- V5S4 [I4/m], dilute Al solute: r2SCAN (remark: it replaces S; with a chemical potential of -2.64 eV for the replaced atom) solution enthalpy referenced to the pure solute element 0.66 eV
- gamma′-Cu3Al, isolated Sr solute atom: r2SCAN (remark: it replaces Al; with a chemical potential of -0.69 eV for the replaced atom) solution enthalpy referenced to the pure solute element 2.68 eV
- Sc3CoGa5 [P-62m], isolated Al solute atom: r2SCAN (remark: it replaces Ga; with a chemical potential of -0.79 eV for the replaced atom) solution enthalpy referenced to the pure solute element -0.87 eV
- ThCr2Si2-type BaRu2As2 [I4/mmm], dilute Al solute: r2SCAN (remark: it replaces As; with a chemical potential of -1.35 eV for the replaced atom) solution enthalpy referenced to the pure solute element 0.04 eV
- full-Heusler MgPd2Sb, isolated Mn solute atom: r2SCAN (remark: it replaces Mg; with a chemical potential of -1.15 eV for the replaced atom) solution enthalpy referenced to the pure solute element -0.53 eV
- Ni2HfSb [P63/mmc], isolated Cu solute atom: r2SCAN (remark: it replaces Ni; with a chemical potential of -0.07 eV for the replaced atom) solution enthalpy referenced to the pure solute element 0.48 eV
- CaPt2 [P63/mmc], isolated Mn solute atom: r2SCAN (remark: it replaces Pt; with a chemical potential of -0.75 eV for the replaced atom) solution enthalpy referenced to the pure solute element -0.67 eV
- TiSi [Cmcm], dilute Ru solute: r2SCAN (remark: it replaces Ti; with a chemical potential of -1.52 eV for the replaced atom) solution enthalpy referenced to the pure solute element -0.01 eV
- C16 copper dialuminide, isolated Ir solute atom: r2SCAN (remark: it replaces Cu; with a chemical potential of -0.48 eV for the replaced atom) solution enthalpy referenced to the pure solute element -2.07 eV
- L21 Co2FeAl, isolated Y solute atom: r2SCAN (remark: it replaces Fe; with a chemical potential of -0.5 eV for the replaced atom) solution enthalpy referenced to the pure solute element 1.76 eV
- Ce3In [Pm-3m], dilute Si solute: r2SCAN (remark: it replaces In; with a chemical potential of -1.36 eV for the replaced atom) solution enthalpy referenced to the pure solute element -1.46 eV
- iridium, isolated Cr solute atom: r2SCAN (remark: it replaces Ir) solution enthalpy referenced to the pure solute element -0.88 eV, E_sol at the solubility limit 0.24 eV, volume difference relative to the pure host -1.6 Å³ per solute atom, impurity moment μ_imp 2.3 μB
- nickel monosilicide [Pmmn], isolated In solute atom: r2SCAN (remark: it replaces Si; with a chemical potential of -0.16 eV for the replaced atom) solution enthalpy referenced to the pure solute element 1.40 eV
- SrPtGe [P213], isolated As solute atom: r2SCAN (remark: it replaces Ge; with a chemical potential of -1.19 eV for the replaced atom) solution enthalpy referenced to the pure solute element -1.59 eV
- Sr3Ir4Ga4 [I-43m], isolated Al solute atom: r2SCAN (remark: it replaces Ga; with a chemical potential of -1.1 eV for the replaced atom) solution enthalpy referenced to the pure solute element -1.23 eV
- pyrite-type silicon diphosphide [Pa-3], isolated Ga solute atom: r2SCAN (remark: it replaces Si; with a chemical potential of -0.43 eV for the replaced atom) solution enthalpy referenced to the pure solute element -0.23 eV
- AlB2-type magnesium diboride [P6/mmm], isolated Ir solute atom: r2SCAN (remark: it replaces Mg; with a chemical potential of -0.22 eV for the replaced atom) solution enthalpy referenced to the pure solute element -0.58 eV
- TaSiAs [P4/nmm], dilute substitutional boron on the silicon site: r2SCAN (remark: with a chemical potential of -0.37 eV for the replaced atom) solution enthalpy referenced to the pure solute element 0.45 eV
- iron monoaluminide [P4/mmm], isolated Cu solute atom: r2SCAN (remark: it replaces Fe; with a chemical potential of -0.19 eV for the replaced atom) solution enthalpy referenced to the pure solute element -0.30 eV
- titanium(III) nitride, dilute substitutional scandium on the titanium site: r2SCAN (remark: with a chemical potential of -2.86 eV for the replaced atom) solution enthalpy referenced to the pure solute element -3.21 eV
- ordered Zr0.25Ti0.75N [Pm-3m], dilute substitutional oxygen on the nitrogen site: r2SCAN (remark: with a chemical potential of -2.92 eV for the replaced atom) solution enthalpy referenced to the pure solute element -4.83 eV
- cubic zirconium(III) nitride, dilute substitutional lanthanum on the zirconium site: r2SCAN (remark: with a chemical potential of -2.72 eV for the replaced atom) solution enthalpy referenced to the pure solute element -0.73 eV
- Ti3B4 [Immm], isolated Al solute atom: r2SCAN (remark: it replaces Ti; with a chemical potential of -0.26 eV for the replaced atom) solution enthalpy referenced to the pure solute element 1.55 eV
- C49 TiSi2 [Cmcm], dilute Ga solute: r2SCAN (remark: it replaces Si; with a chemical potential of -0.05 eV for the replaced atom) solution enthalpy referenced to the pure solute element -0.08 eV
- A15 Mo3Al [Pm-3n], isolated Mn solute atom: r2SCAN (remark: it replaces Al; with a chemical potential of -1.03 eV for the replaced atom) solution enthalpy referenced to the pure solute element 0.33 eV
- dichromium boride [Fddd], dilute substitutional oxygen on the boron site: r2SCAN (remark: with a chemical potential of -0.85 eV for the replaced atom) solution enthalpy referenced to the pure solute element -0.14 eV
- dizirconium silicide [I4/mcm], isolated Hf solute atom: r2SCAN (remark: it replaces Zr; with a chemical potential of -0.32 eV for the replaced atom) solution enthalpy referenced to the pure solute element -0.24 eV
- MnP-type nickel monogermanide, isolated Ti solute atom: r2SCAN (remark: it replaces Ge; with a chemical potential of -0.23 eV for the replaced atom) solution enthalpy referenced to the pure solute element -0.03 eV
- naquite (iron monosilicide), isolated As solute atom: r2SCAN (remark: it replaces Si; with a chemical potential of -0.4 eV for the replaced atom) solution enthalpy referenced to the pure solute element 0.75 eV
- hexagonal tantalum heminitride [P-31m], isolated In solute atom: r2SCAN (remark: it replaces Ta; with a chemical potential of -0.39 eV for the replaced atom) solution enthalpy referenced to the pure solute element 2.85 eV
- cubic Laves phase TiCo2, isolated Bi solute atom: r2SCAN (remark: it replaces Ti; with a chemical potential of -0.82 eV for the replaced atom) solution enthalpy referenced to the pure solute element 1.06 eV
- YNi2Ge2 [I4/mmm], dilute Nb solute: r2SCAN (remark: it replaces Y; with a chemical potential of -2.53 eV for the replaced atom) solution enthalpy referenced to the pure solute element 0.13 eV